Computed values

| Crystal | Space group | System | Theory | Remark | Result |
|---|---|---|---|---|---|
| Ta3WSe8 | Cm | neutral Se vacancy (site 8 of 8), 36-atom cell | r²SCAN+D3(BJ) | - | near-Fermi-level density of states (DOS, window half-width ≈ 0.4 eV) 0.318 states/eV per atom |
| La3ZnIn2 | P-3m1 | (10-10) surface, 14.1 Å film | r2SCAN | - | work function Φ 3.08 eV |
| tetragonal LaPd4P2 | P4_2/mnm, No. 136 | carbon incorporated on the phosphorus sublattice, site fraction 1/8 | optB88-vdW | - | near-Fermi-level density of states (DOS, window half-width ≈ 0.4 eV) 0.570 states/eV per atom |
| orthorhombic Zr2Ir2GaAl | Amm2, No. 38 | - | SOGGA | - | near-Fermi-level density of states (DOS, window half-width ≈ 0.4 eV) 0.687 states/eV per atom |
| tetragonal Ti4Ag3 | I4/mmm, No. 139 | - | PET-OMat-S (machine-learned potential) | - | second-order elastic constant C44 59.67 GPa; polycrystalline Poisson's ratio ν (Hill average) 0.328; polycrystalline P-wave velocity 4.600 km/s; transverse wave speed cT in a polycrystalline solid 2.330 km/s; θD^el 300.0 K |
| As2Se3 | C2/m | Ta substituting for As (6-fold site), 1 in 12 | HSE06+D3(BJ) | doubtful: it includes the strain energy of another functional's geometry | substitution energy -0.58 eV |
| tetragonal ScNiAlN | P4/nmm, No. 129 | (101)-oriented surface, 9.4 Å slab | HSE06 | - | near-Fermi-level density of states (DOS, window half-width ≈ 0.2 eV) 0.323 states/eV per atom |
| hexagonal Sc2N | P6_3mc, No. 186 | (11-20)-oriented surface, 6.4 Å slab | r²SCAN+D3(BJ) | - | work function Φ 3.09 eV |
| GaAl2P3 | C2221 | (110) surface, 15.5 Å film | PBEsol | - | electron affinity (EA) 4.68 eV |
| trigonal CoAu2AgIn | P3m1, No. 156 | - | HSE06 | - | magnetic moment per atom 0.41 Bohr magnetons per atom |
| orthorhombic ScAsSe | Pnma, No. 62 | (001)-oriented surface, 13.6 Å slab | HISS | - | valence band maximum below the vacuum level 5.21 eV |
| rhombohedral Sr2YAsO6 | R-3, No. 148 | neutral lithium at an interstitial site, 30-atom host supercell, chemical potentials taken from the elemental phases | PBEsol | - | defect formation enthalpy ΔHf 2.00 eV |
| RhPoBr | - | two-dimensional crystal | HSE06 | - | electron affinity (EA) 3.77 eV |
| trigonal TiCoGe | P31m, No. 157 | gallium incorporated on the germanium sublattice (next to 6 Co and 3 Ti), site fraction 1/9 | PBEsol | - | near-Fermi-level density of states (DOS, window half-width ≈ 0.4 eV) 0.773 states/eV per atom; spin polarisation near the Fermi level 1.58 %; cell spin magnetic moment 0.731 Bohr magnetons; maximum site-projected spin moment 0.096 Bohr magnetons |
| monoclinic La2Cr2C3 | C2/m, No. 12 | molybdenum incorporated on the chromium sublattice, site fraction 1/8 | r2SCAN | - | near-Fermi-level density of states (DOS, window half-width ≈ 0.4 eV) 0.625 states/eV per atom |
| B1 InN | - | neutral cobalt at an interstitial site, 32-atom supercell | r²SCAN+rVV10 | doubtful: the moment doesn't fit the electron count, so bands are partly filled on this k-mesh | cell spin magnetic moment 1.188 Bohr magnetons; maximum site-projected spin moment 1.034 Bohr magnetons |
| Mg2HgZn2Te5 | Imm2 | - | SOGGA | doubtful | average electronic part of the relative permittivity 8.605; directionally averaged long-wavelength refractive index 2.933 |
| tetragonal CaMgGa2Al | I-4m2, No. 119 | (100)-oriented surface, 4.2 Å slab | r2SCAN | doubtful | work function Φ 3.33 eV |
| trigonal PdAuSb2 | P-3m1, No. 164 | (10-10)-oriented surface, 11.1 Å slab | HSE06 | - | computed E_gap 0.00 eV |
| cubic Ba2TiSnO6 | Fm-3m, No. 225 | - | rigid-ion Morse (force field) | - | atomic volume 13.4 Å³/atom |
| Co2Pt3Cu | P4/mmm | (110) surface, 7.6 Å film | EV93 | - | work function Φ 4.40 eV |
| Ni2Ag2In5Bi | P3m1 | Pb substituting for In (6-fold site), 1 in 15 | r2SCAN | - | near-Fermi-level density of states (DOS, window half-width ≈ 0.4 eV) 0.415 states/eV per atom |
| rhombohedral Ca2AuO2Br | R-3m, No. 166 | - | PBEsol | - | formation energy from the elements -2.11 eV per atom |
| trigonal MnS2O6F2 | P-3, No. 147 | - | LDA+U | - | second-order elastic constant C33 53.64 GPa; second-order elastic constant C44 21.80 GPa; polycrystalline Poisson's ratio ν (Hill average) 0.272 |